[r2SCAN meta-GGA] TiPt₈ [I4/mmm, #139], -0.5% [001] uniaxial strain: density of states within about 0.2 eV of the Fermi level = 0.891 states/eV per atom, energy relative to the unstrained cell = 0.192 meV/atom, uniaxial stress, positive in tension = -0.809 GPa
[BEEF-vdW] Hf₃CrAl₂C₂ [P3m1, #156] (remark: doubtful: the average over energy may be far from the value at the Fermi level itself, and can even change the other way): density of states within about 0.2 eV of the Fermi level = 0.465 states/eV per atom